Simulation summary

amorphous InGaZnO4 (cooled at 270 K/ps), Ga atom (bonded to 4 O; 3.46 Å from the defect) at interstitial H (charge -1; as H on metal; nearest metals Zn at 1.7 Å, In at 1.9 Å, Ga at 2.9 Å, In at 3.1 Å and Ga at 3.5 Å) | r2SCAN (remark: such values missed their lab check; a learned potential made the glass; usually not the lowest form at this charge; includes a lasting rearrangement of the glass) | ⁷¹Ga C_Q: -15.6 MHz | η (EFG): 0.75